{"formula": "tetragonal Ge2Pd2Sr(100) slab", "sg": "No. 139", "case": "6.6 Å film", "xc": "r²SCAN", "avg. NN distance r_NN [Å]": 2.623, "distance between the top and bottom atomic planes of the slab [Å]": 4.511, "minimum interatomic distance [Å]": 2.422}
{"formula": "tetragonal IrTaTi2(110) slab", "sg": "No. 123", "case": "6.5 Å film", "xc": "r²SCAN", "avg. NN distance r_NN [Å]": 2.632, "distance between the top and bottom atomic planes of the slab [Å]": 4.480, "minimum interatomic distance [Å]": 2.527}